According to r²SCAN, an In atom (bonded to 6 O; 2.33 Å from the defect) at an O vacancy (charge +2; the missing O was bonded to 4 In; nearest metals In at 2.2 Å, In at 2.3 Å, In at 2.4 Å, In at 2.8 Å and Zn at 3.2 Å) in amorphous oxide of In and Zn in the atomic ratio 1:1 (remark: not checked against measurements; a learned potential made the glass; without the cell's charged background, about 0.2 eV higher per unit of positive charge; with the core hole its sign may differ) has an In 1s binding energy shift in the initial-state approximation, relative to the In mean in the pristine film of -0.25 eV and an initial-state contribution to the In 1s binding energy shift, referenced to the same atom with no defect present of -0.07 eV. At the r²SCAN level, an In atom (bonded to 5 O; 3.89 Å from the defect) at an O vacancy (charge +2; the missing O was bonded to 2 In and 1 Zn; nearest metals Zn at 2.3 Å, In at 2.3 Å, In at 2.5 Å, Zn at 3.0 Å and Zn at 3.1 Å) in amorphous oxide of In and Zn in the atomic ratio 5:1 (remark: not checked against measurements; a learned potential made the glass; without the cell's charged background, about 0.2 eV higher per unit of positive charge; with the core hole its sign may differ) shows an In 1s binding energy shift in the initial-state approximation, relative to the In mean in the pristine film of 0.67 eV and an initial-state contribution to the In 1s binding energy shift, referenced to the same atom with no defect present of 0.44 eV. According to r²SCAN, an In atom (bonded to 6 O; to 5 O without the defect; 3.88 Å from the defect) at interstitial H (charge -1; as H on metal; nearest metals In at 1.8 Å, In at 2.3 Å, Ga at 2.4 Å, Ga at 2.6 Å and Ga at 2.9 Å) in amorphous oxide of In and Ga in the atomic ratio 3:1 (remark: not checked against measurements; a learned potential made the glass; it may ionize in a larger cell; usually not the lowest form at this charge; without the cell's charged background, about 0.2 eV higher per unit of positive charge; with the core hole its sign may differ) has an In 1s binding energy shift in the initial-state approximation, relative to the In mean in the pristine film of 0.06 eV and an initial-state contribution to the In 1s binding energy shift, referenced to the same atom with no defect present of -0.26 eV. At the r²SCAN level, an In atom (bonded to 5 O; 3.92 Å from the defect) at an O vacancy (charge 0; the missing O was bonded to 1 In and 2 Ga; nearest metals Ga at 1.1 Å, Ga at 1.7 Å, In at 2.6 Å, In at 3.0 Å and Zn at 3.3 Å) in amorphous oxide with a metal composition of In:Ga:Zn = 2:1:1 (remark: not checked against measurements; a learned potential made the glass; with the core hole its sign may differ) shows an In 1s binding energy shift in the initial-state approximation, relative to the In mean in the pristine film of 0.39 eV and an initial-state contribution to the In 1s binding energy shift, referenced to the same atom with no defect present of -0.04 eV. According to r²SCAN, an In atom (bonded to 5 O and 1 H; to 6 O without the defect; 2.05 Å from the defect) at an O vacancy with one H 2.5 Å away (charge -1; as H on metal; the missing O was bonded to 2 In, 1 Ga and 1 Zn; the metals nearest to the vacant site are In at 1.6 Å, Ga at 1.7 Å, Zn at 2.3 Å, In at 2.6 Å and In at 3.5 Å) in amorphous oxide with a metal composition of In:Ga:Zn = 2:3:1 (remark: not checked against measurements; a learned potential made the glass; metals trap two of the electrons, and in HSE06 such forms are almost never as stable as charge +1; without the cell's charged background, about 0.2 eV higher per unit of positive charge; with the core hole its sign may differ) has an In 1s binding energy shift in the initial-state approximation, relative to the In mean in the pristine film of 0.03 eV and an initial-state contribution to the In 1s binding energy shift, referenced to the same atom with no defect present of 0.14 eV. At the r²SCAN level, an In atom (bonded to 6 O; 3.11 Å from the defect) at interstitial H (charge -1; as a hydroxyl; nearest metals Ga at 2.4 Å, In at 2.5 Å, In at 2.6 Å, Ga at 2.9 Å and In at 3.1 Å) in amorphous oxide with a metal composition of In:Ga:Zn = 3:1:1 (remark: not checked against measurements; a learned potential made the glass; it may ionize in a larger cell; metals trap two of the electrons, and in HSE06 such forms are almost never as stable as charge +1; includes a lasting rearrangement of the glass; without the cell's charged background, about 0.2 eV higher per unit of positive charge; with the core hole its sign may differ) shows an In 1s binding energy shift in the initial-state approximation, relative to the In mean in the pristine film of 0.17 eV and an initial-state contribution to the In 1s binding energy shift, referenced to the same atom with no defect present of 0.23 eV. At the r²SCAN level, an In atom (bonded to 5 O; 3.63 Å from the defect) at interstitial H (charge -1; as H on metal; nearest metals In at 1.8 Å, Ga at 2.5 Å, Ga at 2.8 Å, Ga at 2.9 Å and Ga at 3.0 Å) in amorphous oxide of In and Ga in the atomic ratio 2:1 (remark: not checked against measurements; a learned potential made the glass; usually not the lowest form at this charge; includes a lasting rearrangement of the glass; without the cell's charged background, about 0.2 eV higher per unit of positive charge; with the core hole its sign may differ) shows an In 1s binding energy shift in the initial-state approximation, relative to the In mean in the pristine film of 0.53 eV and an initial-state contribution to the In 1s binding energy shift, referenced to the same atom with no defect present of 0.15 eV. At the r²SCAN level, an In atom (with a share of the trapped electrons; neighbours O at 2.12, 2.13, 2.19 and 2.38 Å; nearest metal In at 2.77 Å; 4.03 Å from the defect) at interstitial H (charge -1; as a hydroxyl; nearest metals In at 2.7 Å, In at 2.8 Å, In at 2.9 Å, In at 3.2 Å and In at 3.7 Å) in a-In2O3 (remark: not checked against measurements; a learned potential made the glass; metals trap two of the electrons, and in HSE06 such forms are almost never as stable as charge +1; without the cell's charged background, about 0.2 eV higher per unit of positive charge; with the core hole its sign may differ) shows an In 1s binding energy shift in the initial-state approximation, relative to the In mean in the pristine film of 0.47 eV and an initial-state contribution to the In 1s binding energy shift, referenced to the same atom with no defect present of 0.73 eV. At the r²SCAN level, an In atom (neighbours O at 2.04, 2.08, 2.18, 2.22 and 2.28 Å; nearest metal Zn at 3.14 Å; 2.27 Å from the defect) at an O vacancy (charge +2; the missing O was bonded to 4 In; nearest metals In at 2.3 Å, In at 2.4 Å, In at 2.5 Å, In at 2.6 Å and Ga at 3.5 Å) in amorphous oxide with a metal composition of In:Ga:Zn = 3:1:2 (remark: not checked against measurements; a learned potential made the glass; without the cell's charged background, about 0.2 eV higher per unit of positive charge; with the core hole its sign may differ) shows an In 1s binding energy shift in the initial-state approximation, relative to the In mean in the pristine film of 0.64 eV and an initial-state contribution to the In 1s binding energy shift, referenced to the same atom with no defect present of 0.54 eV. At the r²SCAN level, an In atom (bonded to 6 O; 2.71 Å from the defect) at interstitial H (charge -1; as a hydroxyl; nearest metals Zn at 2.5 Å, In at 2.6 Å, In at 2.7 Å, In at 2.7 Å and In at 2.7 Å) in amorphous InGaZnO4 (cooled at 3 K/ps) (remark: not checked against measurements; a learned potential made the glass; metals trap two of the electrons, and in HSE06 such forms are almost never as stable as charge +1; includes a lasting rearrangement of the glass; without the cell's charged background, about 0.2 eV higher per unit of positive charge; with the core hole its sign may differ) shows an In 1s binding energy shift in the initial-state approximation, relative to the In mean in the pristine film of -0.22 eV and an initial-state contribution to the In 1s binding energy shift, referenced to the same atom with no defect present of 0.31 eV. At the r²SCAN level, an In atom (bonded to 5 O; 2.55 Å from the defect) at an O vacancy holding one H (charge +1; as H on metal; the missing O was bonded to 3 Ga; nearest metals Ga at 1.6 Å, Ga at 2.8 Å, Ga at 2.9 Å, In at 3.1 Å and Ga at 3.5 Å) in amorphous oxide of In and Ga in the atomic ratio 1:2 (remark: not checked against measurements; a learned potential made the glass; without the cell's charged background, about 0.2 eV higher per unit of positive charge; with the core hole its sign may differ) shows an In 1s binding energy shift in the initial-state approximation, relative to the In mean in the pristine film of 0.28 eV and an initial-state contribution to the In 1s binding energy shift, referenced to the same atom with no defect present of -0.25 eV. At the r²SCAN level, an In atom (bonded to 5 O; to 6 O without the defect; 2.52 Å from the defect) at an O vacancy (charge +2; the missing O was bonded to 1 In and 2 Ga; nearest metals Ga at 1.7 Å, Ga at 2.3 Å, In at 2.5 Å, Ga at 3.0 Å and Ga at 3.2 Å) in amorphous oxide of In and Ga in the atomic ratio 1:5 (remark: not checked against measurements; a learned potential made the glass; without the cell's charged background, about 0.2 eV higher per unit of positive charge; with the core hole its sign may differ) shows an In 1s binding energy shift in the initial-state approximation, relative to the In mean in the pristine film of 0.53 eV and an initial-state contribution to the In 1s binding energy shift, referenced to the same atom with no defect present of 0.36 eV. At the r²SCAN level, an In atom (bonded to 5 O; to 6 O without the defect; 2.44 Å from the defect) at an O vacancy holding one H (charge +1; as H on metal; the missing O was bonded to 4 In; nearest metals In at 1.9 Å, In at 2.1 Å, In at 2.4 Å, In at 2.6 Å and In at 3.3 Å) in amorphous oxide of In and Zn in the atomic ratio 2:1 (remark: not checked against measurements; a learned potential made the glass; without the cell's charged background, about 0.2 eV higher per unit of positive charge; with the core hole its sign may differ) shows an In 1s binding energy shift in the initial-state approximation, relative to the In mean in the pristine film of 0.23 eV and an initial-state contribution to the In 1s binding energy shift, referenced to the same atom with no defect present of 0.28 eV. According to r²SCAN, an In atom (bonded to 6 O; to 5 O without the defect; 2.72 Å from the defect) at interstitial H (charge -1; as a hydroxyl; nearest metals Zn at 2.5 Å, Zn at 2.6 Å, Zn at 2.6 Å, Ga at 2.7 Å and In at 2.7 Å) in amorphous oxide with a metal composition of In:Ga:Zn = 2:1:3 (remark: not checked against measurements; a learned potential made the glass; it may ionize in a larger cell; metals trap two of the electrons, and in HSE06 such forms are almost never as stable as charge +1; without the cell's charged background, about 0.2 eV higher per unit of positive charge; with the core hole its sign may differ) has an In 1s binding energy shift in the initial-state approximation, relative to the In mean in the pristine film of 0.08 eV and an initial-state contribution to the In 1s binding energy shift, referenced to the same atom with no defect present of 0.05 eV. According to r²SCAN, an In atom (neighbours O at 2.04, 2.14, 2.17 and 2.51 Å; H at 1.73 Å; nearest metal Ga at 3.22 Å; 1.73 Å from the defect) at an O vacancy holding two H (charge 0; as two H on metals; the missing O was bonded to 2 In and 1 Ga; nearest metals Ga at 1.7 Å, In at 2.2 Å, In at 2.2 Å, In at 3.6 Å and Ga at 3.7 Å) in amorphous In-Ga oxide (In:Ga = 1:1) (remark: not checked against measurements; a learned potential made the glass; with the core hole its sign may differ) has an In 1s binding energy shift in the initial-state approximation, relative to the In mean in the pristine film of 0.07 eV and an initial-state contribution to the In 1s binding energy shift, referenced to the same atom with no defect present of -0.21 eV. According to r²SCAN, an In atom (bonded to 6 O; 3.97 Å from the defect) at interstitial H (charge +1; as a hydroxyl; nearest metals Zn at 2.5 Å, In at 2.6 Å, In at 2.6 Å, In at 3.3 Å and Zn at 3.4 Å) in amorphous oxide with a metal composition of In:Ga:Zn = 4:1:1 (remark: not checked against measurements; a learned potential made the glass; without the cell's charged background, about 0.2 eV higher per unit of positive charge; with the core hole its sign may differ) has an In 1s binding energy shift in the initial-state approximation, relative to the In mean in the pristine film of 0.37 eV and an initial-state contribution to the In 1s binding energy shift, referenced to the same atom with no defect present of 0.05 eV.